Simulation summary

CoNi$_{2}$ in P6$_{3}$/mmc, hexagonal, (10$\bar{1}$0) surface plane
functional: r2SCAN
γ$_{surf}$: 2.32 J/m²

BaSc$_{3}$Bi in I4/mmm, tetragonal
functional: r2SCAN+rVV10
largest site-resolved magnetic moment: 0.64 μ_B
saturation magnetisation μ_0M_s: 0.06 T
magnitude of the spin polarization at the Fermi level: 12 %
energy by which FM order is favored over the best competing order: -31 meV per magnetic atom

K$_{16}$Cd$_{8}$Te$_{15}$ in P1, triclinic, neutral V$_{\mathrm{Cd}}$ center
functional: r2SCAN+rVV10
vacancy-induced change in total magnetic moment: 0.00 μ_B

Sr$_{16}$Ca$_{7}$AlNbW$_{7}$O$_{48}$ in P1, triclinic
functional: r2SCANh
density ρ: 5.92 g cm⁻³
energy relative to the most stable decomposition products: 23 meV/atom

AsTeSe$_{2}$ in P1, triclinic
functional: DD-r2SCANH with spin-orbit coupling
DD-r²SCANH direct–fundamental gap difference E$_{g}$,dir − E$_{g}$: 0.29 eV

Cs$_{2}$GaTaSe$_{4}$S in P2$_{1}$, monoclinic
functional: DD-r2SCANH with spin-orbit coupling
calculated energy band gap: 1.42 eV

α-copper pyroarsenate, (010) surface plane
functional: r2SCAN+U
γ$_{surf}$: 0.73 J/m²

Pt2GaGe in Pmc21
functional: r2SCAN
mean atomic volume: 16.2 Å^3/atom

Sc$_{2}$Ta$_{2}$Ni$_{2}$Pt$_{3}$ in I4/mmm, tetragonal
functional: r2SCAN
enthalpy of formation: -0.77 eV atom⁻¹

Hf$_{3}$TaRu$_{4}$ in Im$\bar{3}$m, cubic, (110) surface plane
functional: r2SCAN
γ$_{surf}$: 2.30 J/m²

BiMg$_{16}$Sb$_{7}$N$_{24}$ in Pm, monoclinic
functional: r2SCANh
enthalpy of formation: -0.48 eV atom⁻¹

garnet-type Mn$_{3}$Al$_{2}$Ge$_{3}$O$_{12}$
functional: r2SCAN+U
remark: the magnetic order is undecided
largest site-resolved magnetic moment: 4.38 μ_B
saturation magnetisation μ_0M_s: 0.00 T
energy by which FM order is favored over the best competing order: -3 meV per magnetic atom

PdAuSb$_{3}$ in Pm, monoclinic
functional: r2SCAN
density ρ: 9.41 g cm⁻³
energy relative to the most stable decomposition products: 131 meV/atom
cohesive energy per atom: 3.13 eV atom⁻¹
D(E$_{F}$): 0.42 per eV per atom

ZnTi$_{3}$N$_{2}$ in P6$_{3}$/mmc, hexagonal
functional: r2SCAN
mean atomic volume: 11.9 Å^3/atom

MgGaBO$_{4}$ in Imma, orthorhombic
functional: r2SCAN
net spin moment: 0.00 Bohr magnetons per atom

TaNi$_{4}$Be in P4/nmm, tetragonal, (113) surface plane, nonmagnetic calculation
functional: r2SCAN
γ$_{surf}$: 2.55 J/m²

Ba4CaSiOTe2 in I4/mcm
functional: HSE06
calculated energy band gap: 1.24 eV

BaThSc$_{2}$OsGeN in P4/nmm, tetragonal
functional: r2SCAN
mean atomic volume: 22.3 Å^3/atom

BiIF$_{2}$ in P3m1, trigonal
functional: r2SCAN+rVV10
density ρ: 6.72 g cm⁻³
cohesive energy per atom: 3.26 eV atom⁻¹

PtTl2 in P63/mmc
functional: r2SCAN
enthalpy of formation: 0.03 eV atom⁻¹

Mn$_{3}$GeC in Pm$\bar{3}$m, cubic
functional: r2SCAN
B$_{0}$: 100 GPa

In$_{2}$Cr$_{3}$O$_{12}$ in Pbcn, orthorhombic
functional: HSE06
calculated min. direct gap: 3.88 eV

CsCu$_{2}$PaSe$_{4}$ in P2/m, monoclinic
functional: r2SCAN
enthalpy of formation: -1.15 eV atom⁻¹

Mo$_{2}$Pd in P$\bar{1}$, triclinic
functional: r2SCAN
mean atomic volume: 15.4 Å^3/atom